Simulation summary

Within HSE06 with spin–orbit coupling, holes in SrCl2·2H2O in C2/c is found to have a Seebeck coefficient at 300 K (doping 1e+18 per cm³) of 642 μV/K, a Seebeck coefficient at 300 K (doping 1e+19 per cm³) of 445 μV/K, a Seebeck coefficient at 300 K (doping 1e+20 per cm³) of 253 μV/K and a Seebeck coefficient at 300 K (doping 1e+21 per cm³) of 95 μV/K.